| crystal | space group | functional | As 4p orbital occupancy per atom | occupied As 4p band centre relative to the VBM [eV] |
|---|---|---|---|---|
| In3AlAs4 | P-43m | r2SCAN+rVV10 | 3.8 | -2.53 |